Compound	Symmetry	Case	Functional	Remark	Result
HfZr2TiO8	P2	P2 order with 25% unlike pairs	WC	doubtful: it includes the strain energy of another functional's geometry	formation energy per atom -3.4 eV/atom
antifluorite lithium telluride	-	+1.5% axial strain in the [001] direction	rSCAN	-	E(ε) − E(0) 0.628 meV/atom; longitudinal stress in uniaxial tension (+) or compression (−) 0.612 GPa
L12 CuNi3	-	-	GGA-PBE	-	volume 11 Å³/atom
Si5Ge3	P-43m, No. 215	-	GGA-PBE	-	VRH Poisson's ratio 0.209; empirically predicted hardness HV 8.491 GPa; longitudinal wave velocity of the polycrystalline aggregate 6.676 km s⁻¹; isotropic aggregate VS 4.049 km s⁻¹; Debye temperature derived from elastic moduli 477.7 K
ZrTi3S8	C222, No. 21	under biaxial strain of -1% in the (001) plane	GGA-PBE	-	volume 21 Å³/atom
AlInO3	R-3c, No. 167	-	GGA-PBE	-	hole effective mass (harmonic mean over directions) 1.809 mₑ; VRH shear modulus G 70.89 GPa; aggregate Young's modulus Y (VRH) 188.0 GPa; elastic modulus C11 309.2 GPa; elastic modulus C12 209.6 GPa
Ni6SbSe2	I4mm, No. 107	with the lattice vectors of Ni6SbTe2	r²SCAN	-	N(E) within ~0.2 eV of EF 0.768 states/eV per atom
Ca2ZrPbO6	P4/mmm, No. 123	-	SevenNet-l3i5 (machine-learned potential)	-	elastic modulus C44 49.70 GPa
Janus SnSSe	-	-	PBE+D3(BJ)	doubtful	relative permittivity εr (electronic contribution, averaged over directions) 10.20
GaAlNP	P3m1	-1% biaxial strain in the (0001) plane	LDA	-	lowest ω_opt(Γ) (< 0 if imaginary) 63.02 cm⁻¹
TaTiSi2	Cmmm, No. 65	-	PET-OMAD-S (machine-learned potential)	-	lowest ω_opt(Γ) (< 0 if imaginary) -56.32 cm⁻¹
HfSnSe2Te2	Pm, No. 6	under biaxial strain of +1.2% in the (100) plane	r2SCAN+D3(BJ)	-	volume 30 Å³/atom